Simulation summary

LDA run on Be in P63/mmc, -1.2% uniaxial strain along [0001] finished: density of states within about 0.2 eV of the Fermi level = 0.062 states/eV per atom, Drude plasma energy (mean over directions) = 5.809 eV, Drude plasma energy (in the basal plane) = 6.210 eV, Drude plasma energy (along c) = 4.911 eV, resistivity times mean free path, ρλ (mean over directions) = 18.30 10⁻¹⁶ Ω m², resistivity times mean free path, ρλ (in the basal plane) = 16.45 10⁻¹⁶ Ω m²
LDA run on NiRuAl2 in P4/mmm finished: density of states within about 0.2 eV of the Fermi level = 0.347 states/eV per atom, mean Fermi velocity = 5.388 10⁵ m/s, shear modulus (Hill average) = 117.0 GPa, Young's modulus (Hill average) = 295.7 GPa, elastic constant C11 = 331.9 GPa, elastic constant C12 = 150.4 GPa
GGA-PBEsol run on TaTiCo6 in P-6m2 (remark: doubtful) finished: density of states within about 0.2 eV of the Fermi level = 1.148 states/eV per atom
PBE+SOC run on cubic Laves phase LuAl2 in Fd-3m finished: density of states within about 0.2 eV of the Fermi level = 0.581 states/eV per atom